Calculations on ordered Ta2.5Nb2.5Mn (Pmmm, #47) with MACE-MPA-0 (machine-learned potential) yield an enthalpy of formation of -0.03 eV atom⁻¹.
Calculations on the Sc-Ni-Cd compound Sc3Ni2Cd (P4/mmm, #123) with LAK (remark: doubtful: it includes the strain energy of another functional's geometry) yield an enthalpy of formation of -0.33 eV atom⁻¹.
Calculations on beryllium copper tin telluride (BeCu2SnTe4) (I-4, #82) with r2SCAN meta-GGA yield an enthalpy of formation of -0.25 eV atom⁻¹.
Calculations on La2PdNiBi2 (P-6m2) with PET-OMat-S (machine-learned potential) yield an enthalpy of formation of -0.74 eV atom⁻¹.
Calculations on the Mg-Ga-Sn compound Mg4GaSn5 (P4/mmm, #123) with TPSS (remark: doubtful: it includes the strain energy of another functional's geometry) yield an enthalpy of formation of -0.15 eV atom⁻¹.
With HSE06 hybrid DFT, we obtain for magnesium vanadium sulfide (MgV2S4) (Pnnm, #58) an enthalpy of formation of -1.20 eV atom⁻¹.
With vdW-DF-C09, we obtain for vanadium platinum nickel silicide (VPt4Ni3Si4) (Pm, #6) (remark: doubtful: it includes the strain energy of another functional's geometry) an enthalpy of formation of -0.61 eV atom⁻¹.
With LAK, we obtain for the Cr-Pb compound CrPb2 (P6222, #180) (remark: doubtful: it includes the strain energy of another functional's geometry) an enthalpy of formation of 0.43 eV atom⁻¹.
With r2SCAN meta-GGA, we obtain for vanadium monocarbide (VC) (P63/mmc, #194) (starting prototype: NiAs) an enthalpy of formation of -0.36 eV atom⁻¹. When VC (Fm-3m) is measured, the formation enthalpy is -100.9 kJ/mol (298 K).
Calculations on HfNbZrS6 (R3) with HSE06 hybrid DFT (remark: doubtful: it includes the strain energy of another functional's geometry) yield an enthalpy of formation of -1.44 eV atom⁻¹.
With rVV10, we obtain for rubidium protactinium fluoride (RbPaF6) (Cmme, #67) an enthalpy of formation of -3.65 eV atom⁻¹.
Calculations on Sb5Ga3N4As4 (R3m, #160) with PET-MAD-S 1.6 (machine-learned potential) yield an enthalpy of formation of 0.32 eV atom⁻¹.
With r2SCAN+D3(BJ), we obtain for the Ag-In-Sn compound Ag12In3Sn (P4/mmm, #123) an enthalpy of formation of -0.03 eV atom⁻¹.
Calculations on Hf5Pt4Au (P4/mmm) with PET-OMat-S (machine-learned potential) yield an enthalpy of formation of -0.87 eV atom⁻¹.
Calculations on ScTiP2 (P4/mmm) with r2SCAN meta-GGA yield an enthalpy of formation of -1.41 eV atom⁻¹.
With DFT-LDA, we obtain for zinc indium gallium germanide (Zn2In2GaGe) (P-1, #2) (P-1 atomic arrangement with 67% mixed pairs) (remark: doubtful: it includes the strain energy of another functional's geometry) an enthalpy of formation of 0.10 eV atom⁻¹.
With r2SCAN meta-GGA, we obtain for the Mg-Sc-Ti compound Mg2Sc2Ti (I4/mmm, #139) an enthalpy of formation of -0.02 eV atom⁻¹.
With r2SCAN meta-GGA, we obtain for tantalum gold antimonide (TaAu6Sb) (P4/mmm, #123) an enthalpy of formation of 0.14 eV atom⁻¹.
Calculations on Ta2Ru4CoNi (P4/mmm) with LAK (remark: doubtful: it includes the strain energy of another functional's geometry) yield an enthalpy of formation of -0.15 eV atom⁻¹.
Calculations on AlGa3Te3Se (Cm, #8) with rev-vdW-DF2 (remark: doubtful: it relaxed to a cell whose proportions differ from the given one's by over 8%) yield an enthalpy of formation of -0.41 eV atom⁻¹.
With r2SCAN meta-GGA, we obtain for C4H10N2S4 (P21/c, #14) (remark: doubtful: it includes the strain energy of another functional's geometry) an enthalpy of formation of -0.14 eV atom⁻¹.
Calculations on LaCdPO (R-3m, #166) with DFT (PBEsol) yield an enthalpy of formation of -1.84 eV atom⁻¹.
Calculations on CIN (Pmmn, #59) with r2SCAN+D3(BJ)-ATM yield an enthalpy of formation of 0.43 eV atom⁻¹. As measured, CIN (R3m) has a formation enthalpy of 39.71 kcal/mol (298 K).
Calculations on the Ti-Rh-Mn-Fe compound Ti3Rh6MnFe2 (C2/m, #12) with r2SCAN meta-GGA (remark: not the ground state; doubtful) yield an enthalpy of formation of -0.62 eV atom⁻¹.
With PET-OMAD-S (machine-learned potential), we obtain for Pb3CdSe4 (I4/mmm) an enthalpy of formation of -0.49 eV atom⁻¹.
With SevenNet-0 (machine-learned potential), we obtain for silver manganese silicide (AgMnSi) (P4/nmm, #129) an enthalpy of formation of 0.05 eV atom⁻¹.
Calculations on the Zr-Sc-Rh compound Zr2ScRh3 (Immm, #71) with r2SCAN meta-GGA yield an enthalpy of formation of -0.92 eV atom⁻¹.
Calculations on the Nb-Cr compound NbCr8 (I4/mmm, #139) with DFT (PBEsol) yield an enthalpy of formation of 0.06 eV atom⁻¹.
With r2SCAN meta-GGA, we obtain for lanthanum silver oxide (LaAg3O4) (Pm-3n, #223) an enthalpy of formation of -1.24 eV atom⁻¹.
Calculations on the Au-Ag-Sn compound AuAg2Sn4 (C2/m, #12) with HSE06 hybrid DFT (remark: doubtful: it includes the strain energy of another functional's geometry) yield an enthalpy of formation of 0.01 eV atom⁻¹.
Calculations on the Fe-Ni compound Fe7Ni2 (P-3m1, #164) with SevenNet-l3i5 (machine-learned potential) yield an enthalpy of formation of -0.05 eV atom⁻¹.
With DFT (PBEsol), we obtain for CsBiH (C2/m) an enthalpy of formation of -0.18 eV atom⁻¹.